DFT results

When the S-substituted Σ5 (210)[001] STGB (Al site) of CsCl-type NiAl (1.36 solute atoms/nm²) is calculated with RPBE (remark: not checked against measurements), the segregation energy at the most favourable site relative to the corresponding bulk NiAl site, negative if bound is -1.56 eV.